Computed values

r²SCAN gives the Mg-B pair (Mg on Cu's site and interstitial B) in Cu (Fm-3m) (108-site supercell) a Mg-B distance (in the most stable configuration found) of 2.90 Å.